When a (104)-oriented MnFe3Si8 surface (P4/mmm) is calculated with RPBE, the adsorption energy of H by RPBE is -0.28 eV, the adsorption energy of Cl by RPBE is -1.09 eV and the adsorption energy of H less that of Cl by RPBE is 0.82 eV. When a (110)-oriented Heusler LiAg2Sn surface (Fm-3m) (slab: large) is calculated with RPBE, the adsorption energy of H by RPBE is 0.13 eV, the adsorption energy of Cl by RPBE is -1.20 eV and the adsorption energy of H less that of Cl by RPBE is 1.33 eV. When a (001)-oriented CaMnGe surface (P4/nmm) is calculated with RPBE, the adsorption energy of H by RPBE is 0.31 eV, the adsorption energy of S by RPBE is -1.88 eV and the adsorption energy of H less that of S by RPBE is 2.19 eV. When a (131)-oriented HoNiGe3 surface (Cmmm) is calculated with RPBE, the adsorption energy of H by RPBE is -0.04 eV.